Simulation summary

Crystal	Case	Method	Remark	Result
bare Ru(0001)	Cl atom (in Cl2MoO; bonded to Mo, and to Ru of the surface) of the adsorbed product of the step MoO2Cl2 → MoOCl2* + O*, coverage 0.99 per nm²	r2SCAN on r2SCAN+rVV10 geometries	the product may have lower forms	Bader charge of Cl (ground state) -0.49 e; Bader charge of Cl (with the core hole, counting its charge) -0.02 e; adsorbate's gain of Bader electrons with the core hole (which overstates the charge transfer) 0.71
pristine α-Al2O3(0001)	Cl atom (in Cl3Hf; bonded to Hf, and to Al of the surface; Cl-Hf 2.67 Å, Cl-surface Al 2.30 Å) of the adsorbed product of the step HfCl4 → HfCl3* + Cl*, at a coverage of 0.73/nm²	r2SCAN on r2SCAN+rVV10 geometries	the product may have lower forms	Bader charge of Cl (ground state) -0.75 e; Bader charge of Cl (with the core hole, counting its charge) 0.01 e; adsorbate's gain of Bader electrons with the core hole (which overstates the charge transfer) 0.21
Si(100)-(2×1), with one H on each dimer atom	Cl atom (in Cl3Hf; bonded to Hf; one of 3 alike) of the adsorbed product of the step Si-H* + HfCl4 → Si-HfCl3* + HCl, coverage 0.85 per nm²	r2SCAN on r2SCAN+rVV10 geometries	the product may have lower forms	Bader charge of Cl (ground state) -0.59 e; range of the initial-state Cl 2p3/2 shifts over the like atoms (highest less lowest) 0.07 eV
clean NiSi(010) (Pnma setting, b the shortest axis)	Cl atom (in CH3Cl2Si; bonded to Si) of reacted SiMeCl3 (split into CH3Cl2Si (on Ni and Si) and Cl (on Si)), at a coverage of 0.89/nm²	r2SCAN on r2SCAN+rVV10 geometries	the thin slab distorts; the surface is metastable, as it has a lower form; other products may be lower	Bader charge of Cl (ground state) -0.76 e; Bader charge of Cl (with the core hole, counting its charge) -0.05 e; adsorbate's gain of Bader electrons with the core hole (which overstates the charge transfer) 0.61
α-cristobalite SiO2(101) with 4.9 single silanols per nm²	Cl atom (in Cl2H2MoNO; bonded to Mo; accepting an H bond from O; one of 2 alike) of the adsorbed product of the step O-MoOCl3* + NH3 → O-MoOCl2(NH2)* + HCl (earlier: MoOCl4 binds at O-H and loses Cl as HCl), coverage 0.61 per nm²	r2SCAN on r2SCAN+rVV10 geometries	the product may have lower forms	Bader charge of Cl (ground state) -0.56 e; Bader charge of Cl (with the core hole, counting its charge) 0.08 e; adsorbate's gain of Bader electrons with the core hole (which overstates the charge transfer) 0.20; range of the initial-state Cl 2p3/2 shifts over the like atoms (highest less lowest) 0.27 eV